Simulation summary

germanium in P43212, substitutional Br impurity (site 1 of 2), 1 in 48
functional: DFT (r2SCAN)
substitution energy: 1.30 eV

B11 TiAg in P4/nmm, In incorporated on the Ag sublattice, 1 in 16
functional: vdW-DF2
substitution energy: 0.23 eV

Y6Te3Se2 in C2/m, P incorporated on the Se sublattice, 1 in 6
functional: optPBE-vdW
remark: doubtful: it includes the strain energy of another functional's geometry
substitution energy: -0.04 eV

In5Ga2As7 in P1, Ge incorporated on the As sublattice (site 7 of 7), 1 in 14
functional: r²SCAN+D3(BJ)-ATM
substitution energy: 1.35 eV

Sr2Au4Ge3Sb in C222, La incorporated on the Sr sublattice, 1 in 6
functional: r²SCAN+SOC
remark: doubtful: it includes the strain energy of another functional's geometry
substitution energy: -0.59 eV

Cd5Zn2Se7 in R3m, Te incorporated on the Se sublattice (site 3 of 7), 1 in 21
functional: DFT (PBEsol)
substitution energy: 0.33 eV

B20 ruthenium monosilicide, S incorporated on the Ru sublattice, 1 in 16
functional: DFT (r2SCAN)
substitution energy: 3.70 eV

Hf2Ge3SiN8 in Cm, In incorporated on the Ge sublattice (3-fold site), 1 in 6
functional: DFT (r2SCAN)
substitution energy: 1.32 eV

rhombohedral bismuth in R-3m, substitutional Be impurity, 1 in 32
functional: r²SCAN+SOC
remark: doubtful: it includes the strain energy of another functional's geometry
substitution energy: 1.83 eV

TiV4W in F-43m, Hf substituting for V, 1 in 16
functional: PET-OMat-S (machine-learned potential)
substitution energy: 1.37 eV

Ag2ZnSiS4 in Pmn21, Ga incorporated on the Si sublattice, 1 in 4
functional: PET-OMat-S (machine-learned potential)
substitution energy: 0.40 eV

TaSn3S4Se4 in Pm, As incorporated on the Se sublattice (site 1 of 3), 1 in 8
functional: mBEEF
remark: doubtful: it includes the strain energy of another functional's geometry
substitution energy: 0.88 eV

YCuTe2 in P2/m, P substituting for Te (next to 2 Cu), 1 in 16
functional: SOGGA
substitution energy: 0.42 eV

alpha-ThSi2-type lanthanum digermanide in I41/amd, Si incorporated on the Ge sublattice, 1 in 20
functional: hybrid DFT (HSE06)
substitution energy: 0.14 eV

benitoite-type BaSi4O9, Ge incorporated on the O sublattice (2-fold site), 1 in 18
functional: optB86b-vdW
remark: doubtful: it includes the strain energy of another functional's geometry
substitution energy: 8.82 eV

W2Rh9Ga in P4/mmm, Ta incorporated on the W sublattice, 1 in 8
functional: hybrid DFT (HSE06)
substitution energy: -1.63 eV

Ru3Pt4NiAl4 in Cm, Au incorporated on the Pt sublattice (next to 3 Al and 5 Ru), 1 in 12
functional: r²SCAN+SOC
remark: doubtful: it includes the strain energy of another functional's geometry
substitution energy: 0.85 eV

B2 PdAl in Pm-3m, Sb incorporated on the Pd sublattice, 1 in 16
functional: hybrid DFT (HSE06)
remark: doubtful
substitution energy: 3.56 eV

Ta4W3 in R-3m, Sc substituting for Ta (next to 5 Ta and 3 W), 1 in 16
functional: DFT (PBEsol)
substitution energy: 1.03 eV

Chevrel-phase Mo3S4, Br incorporated on the S sublattice (3-fold site), 1 in 16
functional: optB86b-vdW
remark: doubtful: it includes the strain energy of another functional's geometry
substitution energy: -0.21 eV

Ti5Ge2Bi in Fmmm, As incorporated on the Ge sublattice, 1 in 8
functional: DFT (r2SCAN)
substitution energy: -0.82 eV

Hf2Co12Si7 in P-6, Ir substituting for Co (4-fold site), 1 in 24
functional: DFT (r2SCAN)
substitution energy: -0.48 eV

molybdenum phosphide in P3m1, Mg incorporated on the Mo sublattice, 1 in 18
functional: DFT (r2SCAN)
substitution energy: 1.59 eV

Y2CI2, Sc incorporated on the Y sublattice in a sheet, 1 in 14
functional: DFT (r2SCAN)
substitution energy: 0.42 eV